First-principles data

At the PBEsol level, a (100) slab of GeLaO8SiTa (I-4m2) (3.5 Å thin film) shows an EA of 4.75 eV.